Simulation summary

SnPb3Se2Te2 (Pm) / LDA / calculated minimum vertical band gap 0.167 eV
Ba2CaOsO6 (Fm-3m), at 3 GPa / LDA / net magnetization 0.1 μB/atom
rhombohedral BaTiO3 (R3m) / GGA-PBE / heat of formation -3.1 eV per atom [measured: BaTiO3 (P4mm): formation enthalpy = -1659.8 kJ/mol (298 K)]
tetragonal WTiO4 (I-4m2, no. 119) / GGA-PBE / mean atomic volume 11 A^3/atom